Relaxed structures from a DFT study of an In vacancy near the interface of HfO2 on In-terminated InAs(001)

They can include metastable forms and reference structures, such as a clean host or a free molecule. Learned potentials proposed many of the starting structures, and made any amorphous part.

A periodic cell (As40H2Hf42In47O95, charge +3), relaxed in r2SCAN:
226
Lattice="12.2171 0 0 0 12.2171 0 -0.5656 0.4822 28.2393" pbc="T T T"
In 5.965 9.617 0.023
In 11.769 2.788 0.228
In 9.829 0.039 0.251
In 8.626 6.819 0.426
In 2.718 6.658 0.781
As 3.304 11.962 1.211
As 1.18 10.992 1.546
As 7.544 11.129 1.528
As 1.068 4.775 1.602
As 7.138 4.985 1.596
As 10.603 8.005 1.611
As 4.489 8.203 1.816
As 10.273 1.826 2.081
In 8.966 9.504 3.13
In 11.852 6.342 3.222
In 8.647 3.487 3.28
In 5.831 6.52 3.32
In 2.852 9.555 3.338
In 12.039 0.288 3.357
In 2.482 3.687 3.463
In 6.182 12.173 3.46
As 1.246 7.913 4.699
As 4.339 4.913 4.805
As 10.347 4.862 4.795
As 7.485 7.973 4.76
As 10.455 10.955 4.79
As 1.345 1.809 4.856
As 7.301 1.853 4.855
As 4.369 11.005 4.926
In 8.937 0.278 6.34
In 11.933 3.345 6.342
In 2.773 6.445 6.345
In 11.969 9.41 6.324
In 5.777 3.34 6.427
In 8.908 6.422 6.366
In 5.949 9.409 6.391
In 2.852 0.324 6.464
As 1.333 10.892 7.848
As 10.479 1.767 7.861
As 1.242 4.901 7.868
As 7.363 4.885 7.861
As 4.367 7.893 7.866
As 10.475 7.888 7.882
As 7.46 10.944 7.915
As 4.312 1.841 7.992
In 8.945 3.347 9.334
In 5.865 0.229 9.417
In 11.995 0.169 9.376
In 2.748 3.388 9.469
In 5.846 6.371 9.46
In 11.968 6.408 9.491
In 2.853 9.386 9.451
In 8.973 9.361 9.477
As 7.444 1.791 10.808
As 1.238 1.75 10.888
As 10.393 4.864 10.946
As 4.28 4.908 11.006
As 7.401 7.845 11.012
As 1.322 7.898 11.033
As 10.631 10.774 10.967
As 4.412 10.871 10.961
In 8.931 12.324 12.188
In 5.96 3.362 12.326
In 11.889 3.252 12.394
In 2.801 12.42 12.361
In 8.9 6.332 12.608
In 5.945 9.389 12.607
In 2.761 6.388 12.66
In -0.029 9.406 12.771
As 4.486 1.705 13.672
As 10.221 1.719 13.746
As 7.724 10.836 13.933
As 1.241 4.614 14.026
As 7.34 4.722 14.134
As 10.583 7.679 14.168
As 4.293 7.98 14.18
As 1.52 11.097 14.231
In 5.984 12.365 15.122
In 11.817 0.435 15.312
In 3.08 3.177 15.261
In 8.525 2.743 15.513
In 11.527 5.552 15.532
In 5.579 6.107 15.495
In 9.411 9.454 15.703
In 3.243 9.727 15.957
O 11.086 10.793 16.047
O 3.91 4.916 16.099
O 10.092 4.134 16.152
O 5.151 10.814 16.241
O 6.694 1.706 16.44
O 2.788 1.72 16.657
O -0.103 1.987 16.798
H 8.214 9.31 16.933
O 9.451 1.68 17.179
O 1.6 9.241 17.31
O 8.467 6.509 17.646
O 10.927 8.327 17.588
O 11.824 5.33 17.717
O 5.637 6.333 17.656
Hf -0.244 10.087 17.728
Hf 10.746 3.201 17.831
O 4.153 9.021 17.834
Hf 1.489 1.66 18.047
Hf 3.895 5.296 18.105
Hf 5.695 10.345 18.189
Hf 5.854 1.803 18.271
O 0.83 11.914 18.297
O 4.737 3.373 18.354
Hf 10.272 6.687 18.501
O 7.548 11.375 18.518
O 4.924 12.271 18.515
O 2.32 3.912 18.606
O 10.137 10.863 18.619
O 2.314 6.527 18.745
Hf 9.098 0.473 18.779
Hf 7.116 6.788 18.979
O 6.933 8.858 18.997
Hf 2.603 8.653 19.091
O 0.146 3.053 19.227
O 9.77 4.567 19.166
O 7.575 2.009 19.254
Hf 0.799 5.131 19.477
O 10.049 2.09 19.646
O 2.613 1.29 19.73
O 0.505 9.575 19.672
Hf 8.653 9.936 19.714
O 2.929 10.571 19.77
O 9.03 7.726 19.878
O 11.78 6.831 19.975
O 4.391 5.13 20.101
O 7.256 5.061 20.098
Hf 3.525 3.217 20.25
Hf 8.494 3.473 20.309
O 4.329 7.902 20.259
O 5.362 10.426 20.266
O 5.089 1.877 20.439
Hf 1.242 11.467 20.404
Hf 4.255 12.102 20.47
O 11.752 12.492 20.564
O 8.994 11.813 20.736
Hf 11.562 2.34 21.105
O 2.18 4.861 21.072
O 1.844 7.804 21.189
O 10.223 9.489 21.226
Hf -0.04 8.376 21.255
O -0.252 4.511 21.4
Hf 3.474 6.486 21.489
O 6.875 7.285 21.514
Hf 5.608 8.885 21.545
O 7.67 9.735 21.741
O 2.663 12.131 21.859
O 5.811 12.311 21.916
O 1.199 2.482 21.964
O 9.746 3.214 21.99
O 6.996 3.257 22.024
Hf 8.887 7.923 22.009
O 8.883 5.819 22.095
Hf 10.562 11.466 22.052
O 0.411 10.421 22.156
O 3.747 2.831 22.318
Hf 6.892 5.285 22.281
Hf 5.548 1.946 22.571
O 4.993 5.536 22.589
O 10.882 7.376 22.621
O 11.141 1.116 22.675
Hf 10.597 5.057 22.791
O 4.258 7.999 22.873
Hf 1.471 4.404 22.96
Hf 7.141 11.365 23.159
Hf 2.315 1.367 23.268
O 5.557 10.096 23.293
O 9.016 12.194 23.431
O 2.783 5.808 23.46
Hf 9.808 1.924 23.923
O 0.122 5.595 23.874
O 8.685 8.033 24.003
O 10.822 10.516 23.978
O 6.682 1.039 24.089
O 11.142 3.452 24.14
O 4.047 0.945 24.216
Hf 0.705 10.549 24.317
O 2.048 3.132 24.43
O 6.837 5.376 24.354
O 0.954 12.595 24.358
Hf 4.605 6.141 24.508
Hf 4.26 9.26 24.631
O 9.876 5.685 24.672
Hf 10.678 7.742 24.747
O 0.445 8.511 24.665
O 2.707 10.536 24.749
O 8.365 3.016 24.826
O 7.757 10.463 24.993
O 5.801 7.83 25.124
O 3.265 7.621 25.349
O 10.622 0.877 25.416
Hf 9.606 11.18 25.559
Hf 11.628 4.738 25.724
Hf 7.558 8.5 25.72
Hf 8.275 4.858 25.786
Hf 6.976 1.818 25.936
O 4.234 4.702 25.87
Hf 3.835 12.279 26.049
Hf 1.399 7.28 26.051
O 9.911 9.067 26.064
O 11.567 6.746 26.247
O 4.898 10.455 26.222
O 1.407 5.255 26.255
O 0.079 11.013 26.273
Hf 0.209 0.874 26.372
Hf 2.423 3.492 26.448
O 8.288 0.586 26.594
O 2.261 1.297 26.584
O 8.15 6.701 26.633
O 5.248 1.223 26.703
O 0.32 3.06 26.705
O 6.936 3.673 26.889
O 10.038 4.271 26.942
H 2.949 6.588 27.534
O 9.877 11.018 27.595
O 1.004 8.412 27.654
O 7.02 8.87 27.657
In 5.182 4.348 27.826
In 11.455 9.627 27.795
O 11.428 1.114 28.092
O 3.373 3.515 28.184
O 3.437 11.547 28.155

A periodic cell (As40H2Hf42In47O95, charge +1), relaxed in r2SCAN:
226
Lattice="12.2171 0 0 0 12.2171 0 -0.5656 0.4822 28.2393" pbc="T T T"
In 5.983 9.719 0.049
In 11.792 2.806 0.242
In 9.857 12.196 0.287
In 8.69 6.902 0.422
In 2.778 6.679 0.843
As 3.43 0.203 1.039
As 1.091 4.779 1.62
As 7.212 5.015 1.588
As 10.669 8.077 1.63
As 7.556 11.145 1.607
As 4.496 8.266 1.888
As 1.524 10.976 1.888
As 10.291 1.81 2.083
In 5.521 12.21 2.977
In 11.791 6.303 3.225
In 8.939 9.484 3.154
In 12.056 0.24 3.337
In 8.545 3.354 3.31
In 5.831 6.511 3.29
In 2.469 3.655 3.492
In 2.786 9.405 3.562
As 7.043 1.646 4.65
As 10.291 4.765 4.775
As 4.339 4.894 4.807
As 1.18 7.743 4.827
As 7.481 7.923 4.785
As 10.449 10.931 4.796
As 1.333 1.767 4.882
As 4.383 10.905 4.997
In 8.784 0.241 6.199
In 5.787 3.241 6.334
In 11.888 3.28 6.338
In 11.926 9.353 6.34
In 2.745 6.328 6.412
In 8.89 6.344 6.357
In 5.936 9.341 6.412
In 2.85 0.23 6.452
As 10.374 1.687 7.794
As 7.323 4.806 7.84
As 1.198 4.799 7.917
As 4.343 7.822 7.892
As 10.431 7.828 7.898
As 1.289 10.847 7.863
As 7.444 10.902 7.916
As 4.293 1.802 7.967
In 8.919 3.291 9.307
In 11.92 12.349 9.334
In 5.84 0.194 9.389
In 2.828 9.341 9.441
In 2.732 3.304 9.478
In 5.821 6.295 9.452
In 11.945 6.361 9.493
In 8.94 9.319 9.475
As 7.419 1.748 10.807
As 1.188 1.683 10.881
As 10.36 4.815 10.941
As 4.254 4.849 11.016
As 7.367 7.794 11.008
As 1.299 7.86 11.04
As 10.6 10.734 10.969
As 4.39 10.836 10.952
In 8.908 12.289 12.186
In 5.947 3.321 12.326
In 2.775 12.377 12.349
In 11.871 3.217 12.384
In 8.881 6.298 12.597
In 5.923 9.357 12.593
In 2.749 6.355 12.655
In -0.05 9.38 12.763
As 4.456 1.675 13.669
As 10.204 1.687 13.748
As 7.699 10.808 13.936
As 1.218 4.589 14.022
As 7.326 4.691 14.134
As 10.556 7.66 14.165
As 4.275 7.958 14.181
As 1.505 11.068 14.235
In 5.971 12.357 15.122
In 11.816 0.427 15.315
In 3.069 3.168 15.257
In 8.522 2.723 15.517
In 11.512 5.543 15.528
In 5.579 6.095 15.489
In 9.405 9.448 15.705
In 3.237 9.718 15.96
O 3.905 4.908 16.089
O 11.078 10.788 16.052
O 10.08 4.124 16.153
O 5.144 10.809 16.244
O 6.691 1.693 16.443
O 2.774 1.71 16.651
O -0.11 1.987 16.796
H 8.217 9.319 16.945
O 9.45 1.675 17.189
O 1.593 9.243 17.318
O 5.637 6.335 17.648
O 8.463 6.508 17.65
O 10.929 8.327 17.582
O 11.818 5.335 17.709
Hf -0.249 10.091 17.738
Hf 10.741 3.201 17.835
O 4.148 9.029 17.834
Hf 1.481 1.657 18.048
Hf 3.889 5.301 18.095
Hf 5.689 10.35 18.194
Hf 5.861 1.807 18.283
O 4.74 3.374 18.339
O 0.826 11.917 18.298
Hf 10.268 6.694 18.503
O 7.546 11.382 18.532
O 4.923 12.278 18.513
O 2.318 3.922 18.59
O 10.136 10.864 18.622
O 2.312 6.536 18.728
Hf 9.103 0.474 18.799
Hf 7.109 6.789 18.986
O 6.926 8.865 18.996
Hf 2.598 8.661 19.099
O 0.148 3.057 19.221
O 9.776 4.571 19.166
O 7.581 2.016 19.265
Hf 0.797 5.137 19.47
O 2.619 1.305 19.721
O 10.053 2.099 19.651
O 0.499 9.584 19.681
Hf 8.649 9.939 19.723
O 2.925 10.583 19.769
O 9.033 7.746 19.859
O 11.78 6.841 19.979
O 4.397 5.139 20.082
O 7.259 5.058 20.085
Hf 3.53 3.223 20.241
O 4.337 7.912 20.239
Hf 8.499 3.483 20.325
O 5.357 10.438 20.265
O 5.091 1.883 20.435
Hf 1.24 11.471 20.426
Hf 4.254 12.116 20.475
O 11.753 12.495 20.563
O 9.013 11.819 20.745
O 2.181 4.882 21.042
Hf 11.567 2.35 21.109
O 1.854 7.821 21.168
O 10.232 9.496 21.234
Hf -0.036 8.385 21.271
O -0.252 4.519 21.394
Hf 3.487 6.497 21.472
O 6.885 7.283 21.482
Hf 5.621 8.891 21.535
O 7.678 9.741 21.718
O 2.665 12.156 21.856
O 5.816 12.327 21.916
O 1.209 2.492 21.954
O 9.759 3.218 21.997
O 6.997 3.269 22.032
Hf 8.898 7.92 22.004
O 8.906 5.815 22.061
Hf 10.576 11.463 22.076
O 0.411 10.429 22.171
O 3.752 2.874 22.294
Hf 6.91 5.292 22.302
Hf 5.538 1.948 22.596
O 5.01 5.564 22.576
O 10.892 7.402 22.644
O 11.151 1.122 22.669
Hf 10.605 5.06 22.809
O 4.26 8.019 22.848
Hf 1.483 4.425 22.934
Hf 7.153 11.382 23.161
Hf 2.332 1.4 23.285
O 5.569 10.104 23.269
O 2.787 5.84 23.417
O 9.044 12.175 23.426
Hf 9.84 1.91 23.948
O 0.136 5.591 23.856
O 8.631 8.011 23.959
O 10.844 10.51 24.045
O 6.736 1.057 24.084
O 4.108 1.004 24.151
O 11.145 3.46 24.161
O 0.933 0.416 24.313
O 6.876 5.374 24.345
O 2.068 3.183 24.404
Hf 0.739 10.591 24.368
Hf 4.589 6.185 24.489
Hf 4.273 9.286 24.623
O 9.897 5.724 24.675
O 0.442 8.56 24.713
O 2.747 10.598 24.693
O 8.411 3.023 24.839
Hf 10.651 7.815 24.78
O 7.712 10.498 24.988
O 5.783 7.831 25.097
O 3.232 7.664 25.323
O 10.651 0.848 25.417
Hf 9.586 11.143 25.606
Hf 11.661 4.786 25.726
Hf 7.553 8.524 25.724
O 4.265 4.747 25.845
Hf 8.307 4.881 25.8
Hf 7.047 1.826 25.943
O 9.697 9.059 26.01
Hf 1.388 7.356 26.123
Hf 3.887 12.315 26.052
O 1.434 5.321 26.244
O 11.573 6.793 26.247
O 4.91 10.468 26.203
O 0.301 11.094 26.348
Hf 0.247 0.954 26.362
O 2.318 1.376 26.443
Hf 2.468 3.556 26.429
O 8.32 0.538 26.614
O 5.291 1.299 26.643
O 8.125 6.705 26.64
O 0.368 3.121 26.704
O 6.979 3.681 26.888
O 10.072 4.303 26.942
H 2.961 6.628 27.556
O 6.989 8.881 27.645
O 10.058 11.006 27.603
O 1.061 8.473 27.741
In 5.239 4.425 27.817
O 11.457 1.167 28.061
O 3.426 3.595 28.148
O 3.599 11.743 28.118
In -0.337 10.05 28.182

A periodic cell (As40H2Hf42In47O95, charge +2, net moment 1 μB), relaxed in r2SCAN:
226
Lattice="12.2171 0 0 0 12.2171 0 -0.5656 0.4822 28.2393" pbc="T T T"
In 5.895 9.534 0.038
In 11.83 3.025 0.248
In 8.654 6.817 0.412
In 9.265 11.906 0.384
In 2.741 6.642 0.771
As 2.744 12.203 0.836
As 7.247 4.89 1.581
As 10.627 8.004 1.593
As 1.134 4.762 1.686
As 10.396 1.584 1.802
As 7.285 10.955 1.769
As 4.5 8.12 1.888
As 1.3 10.573 1.976
In 5.687 0.387 3.198
In 8.794 3.263 3.18
In 8.947 9.354 3.208
In 12.018 0.073 3.312
In 11.841 6.326 3.253
In 5.874 6.369 3.296
In 2.602 3.431 3.398
In 2.881 9.314 3.6
As 10.364 4.739 4.748
As 1.302 1.662 4.806
As 7.358 1.73 4.783
As 4.35 4.79 4.79
As 7.458 7.836 4.8
As 10.42 10.849 4.828
As 1.252 7.695 4.866
As 4.426 10.962 4.906
In 8.901 0.179 6.339
In 11.948 3.236 6.307
In 2.845 0.194 6.419
In 5.869 3.243 6.355
In 2.79 6.24 6.427
In 8.916 6.278 6.356
In 11.973 9.309 6.353
In 5.947 9.357 6.375
As 10.47 1.681 7.846
As 4.327 1.761 7.915
As 1.23 4.739 7.92
As 7.364 4.792 7.881
As 4.37 7.809 7.855
As 10.457 7.781 7.883
As 1.32 10.82 7.865
As 7.453 10.855 7.938
In 8.96 3.263 9.335
In 5.847 0.172 9.39
In 2.855 9.305 9.436
In 11.985 12.324 9.373
In 2.787 3.258 9.47
In 5.85 6.309 9.454
In 11.973 6.323 9.488
In 8.972 9.273 9.48
As 7.434 1.722 10.802
As 1.242 1.667 10.901
As 4.279 4.842 10.996
As 10.388 4.801 10.955
As 1.315 7.838 11.031
As 7.392 7.782 11.025
As 10.621 10.711 10.967
As 4.405 10.811 10.95
In 8.925 12.266 12.187
In 5.967 3.313 12.314
In 11.902 3.2 12.387
In 2.808 12.352 12.367
In 2.767 6.338 12.648
In 8.902 6.282 12.611
In 5.942 9.351 12.602
In -0.032 9.361 12.763
As 4.48 1.671 13.667
As 10.211 1.684 13.738
As 7.715 10.797 13.943
As 1.235 4.583 14.022
As 7.329 4.686 14.132
As 10.569 7.657 14.173
As 4.28 7.955 14.177
As 1.509 11.061 14.24
In 5.99 12.355 15.12
In 3.088 3.165 15.249
In 11.818 0.432 15.313
In 8.526 2.725 15.51
In 11.523 5.539 15.52
In 5.581 6.094 15.487
In 9.418 9.439 15.723
In 3.237 9.72 15.957
O 10.082 4.13 16.146
O 3.911 4.906 16.094
O 11.075 10.801 16.057
O 5.149 10.811 16.241
O 6.688 1.697 16.447
O 2.777 1.721 16.652
O -0.118 1.999 16.795
H 8.223 9.337 16.96
O 9.44 1.689 17.195
O 1.586 9.259 17.323
O 5.628 6.345 17.65
O 8.455 6.532 17.643
O 10.912 8.355 17.588
O 11.809 5.354 17.705
Hf -0.25 10.114 17.742
Hf 10.731 3.215 17.835
O 4.138 9.045 17.842
Hf 1.477 1.687 18.041
Hf 3.887 5.307 18.096
Hf 5.685 10.361 18.19
Hf 5.849 1.813 18.277
O 0.817 11.94 18.301
O 4.728 3.38 18.35
Hf 10.259 6.71 18.495
O 7.538 11.4 18.541
O 4.911 12.284 18.516
O 2.307 3.927 18.591
O 10.13 10.896 18.636
O 2.309 6.547 18.728
Hf 9.09 0.497 18.805
Hf 7.101 6.809 18.978
O 6.925 8.879 18.991
Hf 2.586 8.677 19.102
O 0.133 3.078 19.224
O 9.76 4.589 19.163
O 7.565 2.03 19.269
Hf 0.788 5.156 19.459
O 2.597 1.301 19.721
O 10.041 2.117 19.659
O 0.49 9.612 19.68
Hf 8.644 9.957 19.718
O 2.916 10.591 19.79
O 9.025 7.757 19.868
O 11.772 6.861 19.97
O 4.384 5.144 20.089
O 7.246 5.079 20.087
Hf 3.511 3.233 20.248
Hf 8.488 3.496 20.323
O 4.327 7.928 20.252
O 5.351 10.442 20.266
O 5.068 1.887 20.439
Hf 1.242 11.519 20.411
Hf 4.25 12.119 20.478
O 11.735 12.52 20.572
O 8.983 11.84 20.772
O 2.166 4.909 21.038
Hf 11.559 2.371 21.117
O 1.838 7.84 21.17
O 10.22 9.522 21.229
Hf -0.054 8.405 21.253
O -0.269 4.547 21.389
Hf 3.469 6.516 21.471
O 6.865 7.306 21.484
Hf 5.608 8.912 21.545
O 7.669 9.753 21.724
O 1.215 2.522 21.934
O 2.661 12.192 21.866
O 5.836 12.326 21.9
O 9.747 3.24 21.999
O 6.986 3.286 22.024
Hf 8.877 7.945 22.002
O 8.87 5.842 22.072
Hf 10.569 11.494 22.068
O 0.409 10.456 22.154
O 3.754 2.897 22.302
Hf 6.879 5.307 22.272
Hf 5.538 1.948 22.578
O 4.984 5.588 22.577
O 10.861 7.422 22.628
O 11.164 1.147 22.697
Hf 10.578 5.098 22.789
Hf 1.438 4.474 22.917
O 4.249 8.045 22.864
Hf 7.179 11.393 23.147
Hf 2.359 1.457 23.285
O 5.586 10.125 23.302
O 2.766 5.865 23.428
O 9.064 12.218 23.476
O 0.102 5.651 23.852
Hf 9.853 1.941 23.978
O 8.635 8.051 23.98
O 10.834 10.523 24.001
O 4.135 1.015 24.123
O 6.739 1.071 24.063
O 11.152 3.497 24.133
O 6.825 5.389 24.339
Hf 0.734 10.564 24.302
O 0.966 12.623 24.311
O 2.001 3.238 24.379
Hf 4.587 6.189 24.491
Hf 4.269 9.286 24.625
O 9.856 5.73 24.659
O 0.439 8.55 24.652
O 2.742 10.598 24.71
Hf 10.634 7.845 24.767
O 8.409 3.039 24.852
O 7.756 10.522 24.988
O 5.788 7.851 25.12
O 3.236 7.663 25.333
O 10.652 0.957 25.531
Hf 9.644 11.201 25.608
Hf 11.598 4.803 25.701
Hf 7.556 8.571 25.723
O 4.221 4.739 25.846
Hf 8.254 4.904 25.777
Hf 6.995 1.826 25.914
Hf 3.866 12.301 26.04
Hf 1.365 7.341 26.06
O 9.756 9.126 26.051
O 2.388 1.496 26.25
O 11.537 6.82 26.223
O 0.131 11.054 26.234
Hf 0.361 0.933 26.254
O 1.349 5.308 26.256
O 4.892 10.443 26.255
Hf 2.448 3.597 26.402
O 8.236 0.519 26.59
O 8.119 6.738 26.61
O 5.297 1.214 26.707
O 0.235 3.074 26.714
O 6.922 3.687 26.855
O 10.029 4.402 26.97
H 2.947 6.591 27.507
O 10.079 11.207 27.643
O 1.037 8.447 27.679
O 7.017 8.887 27.675
In 5.196 4.35 27.847
O 3.088 11.696 27.911
In -0.46 9.967 28.079
O 0.657 0.892 28.228
O 3.352 3.587 28.153

A periodic cell (As40H2Hf42In47O95, net moment 1 μB), relaxed in r2SCAN:
226
Lattice="12.2171 0 0 0 12.2171 0 -0.5656 0.4822 28.2393" pbc="T T T"
In 5.899 9.561 0.074
In 11.889 3.108 0.315
In 8.638 6.827 0.443
In 9.224 11.934 0.411
In 2.703 6.576 0.812
As 2.692 12.159 0.814
As 7.244 4.895 1.595
As 10.633 7.976 1.625
As 10.436 1.585 1.791
As 1.339 4.577 1.84
As 7.177 11.1 1.803
As 4.506 8.073 1.861
As 1.278 10.55 1.992
In 3.291 2.851 3.079
In 5.491 0.68 3.225
In 8.826 3.248 3.17
In 11.947 6.243 3.238
In 8.914 9.42 3.19
In 5.866 6.349 3.34
In 12.067 0.114 3.35
In 2.928 9.316 3.571
As 1.404 1.74 4.719
As 10.386 4.741 4.735
As 4.31 4.753 4.744
As 7.377 1.747 4.791
As 1.283 7.709 4.845
As 7.469 7.863 4.779
As 10.431 10.87 4.812
As 4.441 11.01 4.858
In 12.028 3.245 6.234
In 8.911 0.195 6.331
In 5.888 3.316 6.322
In 8.942 6.3 6.326
In 11.986 9.315 6.325
In 5.954 9.401 6.335
In 2.806 0.208 6.365
In 2.813 6.217 6.381
As 10.514 1.71 7.797
As 4.382 7.823 7.811
As 4.344 1.766 7.859
As 1.254 4.745 7.908
As 7.399 4.821 7.875
As 10.476 7.792 7.872
As 1.329 10.823 7.852
As 7.462 10.87 7.928
In 8.997 3.274 9.301
In 11.991 12.34 9.344
In 5.848 0.197 9.356
In 2.822 3.253 9.431
In 5.863 6.334 9.424
In 2.87 9.305 9.407
In 11.998 6.327 9.466
In 8.98 9.286 9.459
As 7.45 1.742 10.773
As 1.259 1.677 10.881
As 10.409 4.811 10.946
As 10.632 10.724 10.948
As 4.414 10.824 10.931
As 4.298 4.849 10.973
As 1.331 7.846 11.022
As 7.406 7.792 11.017
In 8.948 12.296 12.152
In 5.991 3.333 12.296
In 11.923 3.207 12.374
In 2.814 12.358 12.355
In 2.786 6.339 12.627
In 8.914 6.287 12.602
In 5.935 9.349 12.579
In -0.023 9.374 12.744
As 4.49 1.687 13.651
As 10.227 1.693 13.738
As 7.703 10.834 13.902
As 1.236 4.6 14.024
As 7.337 4.692 14.141
As 10.574 7.675 14.17
As 4.285 7.96 14.183
As 1.526 11.065 14.244
In 5.982 12.366 15.118
In 3.083 3.166 15.236
In 11.838 0.433 15.303
In 8.527 2.723 15.503
In 11.511 5.547 15.523
In 5.583 6.096 15.491
In 9.376 9.505 15.636
In 3.243 9.728 15.955
O 3.914 4.899 16.104
O 11.068 10.809 16.059
O 10.075 4.13 16.16
O 5.173 10.814 16.252
O 6.677 1.689 16.465
O 2.774 1.729 16.656
O -0.122 2 16.806
H 8.272 9.336 16.954
O 9.434 1.686 17.201
O 1.582 9.258 17.331
O 10.933 8.34 17.622
O 11.802 5.347 17.723
O 5.621 6.344 17.668
O 8.448 6.524 17.661
Hf -0.265 10.101 17.736
Hf 10.725 3.211 17.84
O 4.133 9.049 17.849
Hf 1.474 1.685 18.045
Hf 3.882 5.301 18.101
Hf 5.683 10.36 18.197
Hf 5.841 1.806 18.287
O 0.816 11.939 18.312
O 4.724 3.376 18.364
Hf 10.254 6.706 18.508
O 7.533 11.398 18.546
O 4.901 12.278 18.529
O 2.3 3.923 18.598
O 10.126 10.892 18.638
O 2.305 6.544 18.735
Hf 9.085 0.493 18.806
Hf 7.095 6.806 18.993
O 6.925 8.878 18.993
Hf 2.578 8.676 19.102
O 0.127 3.072 19.235
O 9.751 4.581 19.175
O 7.556 2.024 19.279
Hf 0.779 5.149 19.466
O 2.596 1.302 19.725
O 10.033 2.11 19.667
O 0.482 9.609 19.686
Hf 8.643 9.953 19.722
O 2.911 10.584 19.802
O 9.019 7.753 19.881
O 11.765 6.85 19.989
O 4.374 5.14 20.097
O 7.237 5.076 20.101
Hf 3.503 3.229 20.257
Hf 8.476 3.493 20.33
O 4.325 7.926 20.26
O 5.347 10.438 20.278
Hf 1.23 11.51 20.413
O 5.061 1.882 20.454
Hf 4.243 12.113 20.491
O 11.731 12.519 20.583
O 8.983 11.834 20.765
O 2.157 4.905 21.042
Hf 11.548 2.368 21.126
O 1.832 7.838 21.175
O 10.213 9.52 21.232
Hf -0.06 8.405 21.263
O -0.28 4.537 21.399
Hf 3.463 6.512 21.475
O 6.86 7.306 21.5
Hf 5.601 8.909 21.561
O 7.661 9.756 21.738
O 1.207 2.515 21.937
O 2.649 12.187 21.869
O 5.823 12.321 21.917
O 9.73 3.238 22.005
O 6.973 3.284 22.04
Hf 8.871 7.949 22.019
O 8.865 5.845 22.08
Hf 10.557 11.493 22.077
O 0.397 10.446 22.164
O 3.741 2.898 22.311
Hf 6.879 5.303 22.301
Hf 5.522 1.944 22.593
O 4.981 5.586 22.581
O 10.856 7.425 22.642
O 11.149 1.149 22.705
Hf 10.568 5.092 22.803
Hf 1.43 4.468 22.922
O 4.243 8.036 22.873
Hf 7.163 11.391 23.177
Hf 2.341 1.447 23.295
O 5.569 10.118 23.316
O 2.758 5.859 23.423
O 9.042 12.225 23.455
O 0.09 5.636 23.856
Hf 9.817 1.937 23.977
O 8.623 8.051 23.992
O 10.808 10.524 23.998
O 4.12 1.009 24.122
O 6.727 1.075 24.078
O 11.127 3.488 24.141
Hf 0.701 10.552 24.324
O 0.948 12.611 24.314
O 1.984 3.227 24.381
O 6.818 5.39 24.355
Hf 4.574 6.192 24.495
Hf 4.254 9.282 24.648
O 9.844 5.725 24.668
O 0.424 8.543 24.677
O 2.719 10.591 24.73
Hf 10.623 7.834 24.785
O 8.392 3.046 24.861
O 7.755 10.524 25.003
O 5.775 7.85 25.138
O 3.216 7.659 25.332
O 10.624 0.956 25.526
Hf 9.644 11.205 25.646
Hf 11.586 4.786 25.714
Hf 7.545 8.573 25.748
O 4.195 4.736 25.832
Hf 8.251 4.9 25.816
Hf 6.971 1.832 25.935
Hf 3.841 12.278 26.048
Hf 1.355 7.332 26.103
O 9.751 9.119 26.062
O 11.529 6.803 26.235
O 0.047 11.047 26.229
Hf 0.331 0.943 26.253
O 2.367 1.485 26.251
O 1.338 5.294 26.257
O 4.887 10.434 26.259
Hf 2.437 3.584 26.41
O 8.223 0.53 26.593
O 8.108 6.744 26.623
O 5.279 1.187 26.706
O 0.227 3.064 26.713
O 6.898 3.691 26.863
O 10.025 4.407 26.99
H 2.896 6.617 27.497
O 1.005 8.429 27.714
O 7.026 8.917 27.691
O 10.022 11.196 27.673
In 5.172 4.438 27.853
O 3.043 11.657 27.884
In -0.513 9.942 28.119
O 0.605 0.843 28.209
O 3.35 3.578 28.151
